Calculated properties

According to r²SCAN, Cl transport along the (10-11)/[1-210] symmetric tilt grain boundary in hexagonal close-packed Ru (remark: this method missed its lab check) has a vacancy-mediated migration barrier of substitutional Cl on Ru sites along [1-210], as an Cl–vacancy pair of 2.55 eV, a vacancy-mediated migration barrier of substitutional Cl on Ru sites along [10-1-2], as an Cl–vacancy pair of 3.09 eV, a diffusion barrier of the Cl interstitial or interstitialcy along [1-210] of 0.86 eV and a diffusion barrier of the Cl interstitial or interstitialcy along [10-1-2] of 2.72 eV.